Simulation summary

We ran r2SCAN on LaH2F in P6/mmm (remark: without LO-TO splitting) and found that its ω_max(Γ) is 1130 cm^-1. When W2Se3S in Cm is calculated with GW (G0W0@PBE), the calculated energy gap is 1.4 eV. When ReMoS2Se2 in Pm is calculated with LDA (remark: doubtful: it includes the strain energy of another functional's geometry), the E_form is -0.6 eV per atom. When rhombohedral antimony (initial space group R-3m) is calculated with PBE+D3(BJ), the G_VRH is 30.20 GPa, the polycrystalline Young's modulus (Hill) is 74.00 GPa, the elastic stiffness constant C11 is 101.8 GPa, the elastic stiffness constant C12 is 26.17 GPa, the elastic stiffness constant C13 is 28.08 GPa and the elastic stiffness constant C33 is 53.22 GPa. In experiments on it, the shear modulus is 20 GPa (trigonal), the Young's modulus is 77.9 GPa (as-cast), the C11 is 99.4 GPa (single crystal, 298 K), the C12 is 34.5 GPa (single crystal, 295 K), the C13 is 26.15 GPa (trigonal, single crystal) and the C33 is 45 GPa (single crystal, 295 K). We ran PBEsol on HfFe2 in Fd-3m (AFM, alternating (001) planes) and found that its volume is 13 Å^3/atom. We ran LDA on ordered In0.125Ga0.625Al0.25Se in P3m1 (remark: doubtful: it includes the strain energy of another functional's geometry) and found that its E_form is -0.6 eV per atom. When ordered CsTa0.5Nb0.5O3 in Fm-3m is calculated with PBEsol, the bulk modulus B is 187 GPa. When ScBa2NbO6 in Amm2 (at the lattice parameters of ScPb2NbO6) is calculated with RPBE, the calculated Eg (direct) is 1.865 eV. When GeAs2STe3 in Imm2 (at 1 GPa) is calculated with PBE, the longest S–neighbour distance in the first coordination sphere is 2.335 Å and the (V − V0)/V0 is -2.693 %. When Hf2ZrCN2 in I4/mmm (-1.6% biaxial strain in the (001) plane) is calculated with PBE, the near-Fermi-level density of states (DOS, window half-width ≈ 0.2 eV) is 0.235 states/eV per atom, the E_strain is 12.81 meV per atom and the mean in-plane normal stress in the tension-positive convention is -10.69 GPa. When ordered Sn0.5Ge0.5TiO4 in Pmmm (+1.6% [001] uniaxial strain, lateral dimensions fixed) is calculated with PBE (remark: doubtful: it includes the strain energy of another functional's geometry), the E_strain is -5.766 meV per atom. We ran PBEsol on a freestanding sheet of HfSe2 (hafnium diselenide) and found that its electron affinity is 5.0 eV. We ran PBE+D3(BJ) on SnMoSe4 in P21/m (+4.5% shear strain between [010] and [100]) and found that its average nearest-neighbor distance is 2.602 Å, its minimum first-shell distance around Sn is 2.650 Å and its longest Sn–neighbour distance in the first coordination sphere is 2.684 Å. When MgHf2O5 in Cmcm (-1% biaxial strain in the (010) plane) is calculated with PBEsol (remark: doubtful), the hole effective mass (harmonic mean over directions) is 0.979 m0. We ran HSE06 on SiGe in P3m1 (at 4 GPa) and found that its calculated energy gap is 0.9 eV. Measurements on Si0.5Ge0.5 (alloy, amorphous) find an optical gap of 1.43 eV (film, hydrogenated a-Si,Ge:H, about 50 at.% Ge, magnetron sputtered, Tauc plot). We ran GFN1-xTB (tight binding) on Ga4As3P in P-43m (on the lattice of In4As3P) and found that its lowest Γ-point phonon frequency excluding acoustic modes (imaginary reported as negative) is 75.18 cm^-1.